Calculated properties

Q: What does SevenNet-0 (machine-learned potential) give for yttrium oxide (space group C2/m) (external pressure of 2 GPa)?
A: The relative enthalpy ΔH vs. the R-3c polymorph is 12.11 meV/atom.

Task: estimate the AM05 result for scandium oxide (space group R-3) (external pressure of 4 GPa).
Answer: relative enthalpy ΔH vs. the R-3c polymorph 61.06 meV/atom